rVV10 predicts that Nb2WCrC2 in P4mm, No. 99 has an electronic density of states near the Fermi level (within about 0.4 eV) of 0.526 states/eV per atom.

DFT (r2SCAN) predicts that the point defect Ti$_{\mathrm{Ta}}$ (next to 2 Ir and 6 W) in Ta$_4$W$_3$Ir in Pmmm (site fraction 1/16) has an electronic density of states near the Fermi level (within about 0.4 eV) of 0.509 states/eV per atom.

revTPSS gives CrRu$_2$Sn in R-3m (remark: doubtful: the average over energy may be far from the value at the Fermi level itself, and can even change the other way) an electronic density of states near the Fermi level (within about 0.4 eV) of 0.386 states/eV per atom.

DFT (PBEsol) predicts that the point defect Mn$_{\mathrm{Ta}}$ (14-fold site) in Ta$_3$W$_2$Mo$_4$ in P-3m1 (site fraction 1/12) has an electronic density of states near the Fermi level (within about 0.4 eV) of 0.493 states/eV per atom.